wurtzite AlN (space group P63mc), Mg on Al's site next to Si on Al's site, in its lowest form at each charge | DD-r²SCAN (remark: not checked against measurements) | lowest principal value of the force dipole tensor at defect charge q = 0 (positive when it dilates the crystal): 0.5 eV | middle principal value of the elastic dipole tensor P_ij at q = 0 (positive = expands the crystal): 1.1 eV | largest principal value of the elastic dipole tensor in charge state 0 (positive for lattice expansion): 2.6 eV
orthorhombic hafnium oxide (space group Pca2_1), He_i center, at the energy minimum of the migration path | HSE06 hybrid DFT (remark: a rival form or path lies close; not checked against measurements) | lowest principal value of the force dipole tensor at defect charge q = 0 (positive when it dilates the crystal): 4.3 eV | middle principal value of the elastic dipole tensor P_ij at q = 0 (positive = expands the crystal): 5.9 eV | largest principal value of the elastic dipole tensor in charge state 0 (positive for lattice expansion): 7.7 eV
4H-SiC (space group P63mc), interstitial B, in the lowest form on its migration path | DFT (PBEsol) (remark: a rival form or path lies close; not checked against measurements) | minimum eigenvalue of the elastic dipole tensor P(q = +3), electron chemical potential at the VBM (positive for a defect that expands the host): -6.7 eV | second-largest principal value of the elastic dipole tensor P_ij at q = +3 with the Fermi level at the valence band edge (positive sign for expansion): 7.7 eV | largest principal value of the elastic dipole tensor in charge state +3 with the Fermi level at the VBM (positive for lattice expansion): 7.7 eV
bixbyite In2O3 (space group Ia-3), interstitial O, in its lowest form at each charge | HSE06 hybrid DFT (remark: not checked against measurements) | lowest principal value of the force dipole tensor at defect charge q = 0 (positive when it dilates the crystal): 6.1 eV | middle principal value of the elastic dipole tensor P_ij at q = 0 (positive = expands the crystal): 8.2 eV | largest principal value of the elastic dipole tensor in charge state 0 (positive for lattice expansion): 12.2 eV
zinc-blende Si0.5Ge0.5, Hf_i center, chemically ordered alloy, most stable configuration on the diffusion path | DFT (PBEsol) (remark: not checked against measurements) | lowest principal value of the force dipole tensor at defect charge q = 0 (positive when it dilates the crystal): 6.2 eV | middle principal value of the elastic dipole tensor P_ij at q = 0 (positive = expands the crystal): 6.8 eV | largest principal value of the elastic dipole tensor in charge state 0 (positive for lattice expansion): 6.8 eV
alpha-alumina (space group R-3c), F_O–V_O pair, lowest-energy configuration for each charge state | DD-r²SCAN (remark: not checked against measurements) | minimum eigenvalue of the elastic dipole tensor P(q = +1), electron chemical potential at the VBM (positive for a defect that expands the host): -4.9 eV | second-largest principal value of the elastic dipole tensor P_ij at q = +1 with the Fermi level at the valence band edge (positive sign for expansion): -0.3 eV | largest principal value of the elastic dipole tensor in charge state +1 with the Fermi level at the VBM (positive for lattice expansion): 6.6 eV
wurtzite zinc oxide (space group P6_3mc), Cr_i center, at the energy minimum of the migration path | HSE06 hybrid DFT (remark: the supercell may bias an open shell's anisotropy; not checked against measurements) | minimum eigenvalue of the elastic dipole tensor P(q = +3), electron chemical potential at the VBM (positive for a defect that expands the host): 10.4 eV | second-largest principal value of the elastic dipole tensor P_ij at q = +3 with the Fermi level at the valence band edge (positive sign for expansion): 18.3 eV | largest principal value of the elastic dipole tensor in charge state +3 with the Fermi level at the VBM (positive for lattice expansion): 18.3 eV
wurtzite gallium nitride, Ag_i center, at the energy minimum of the migration path | r2SCAN meta-GGA (remark: a rival form or path lies close; not checked against measurements) | minimum eigenvalue of the elastic dipole tensor P(q = +1), electron chemical potential at the VBM (positive for a defect that expands the host): 22.2 eV | second-largest principal value of the elastic dipole tensor P_ij at q = +1 with the Fermi level at the valence band edge (positive sign for expansion): 23.7 eV | largest principal value of the elastic dipole tensor in charge state +1 with the Fermi level at the VBM (positive for lattice expansion): 27.3 eV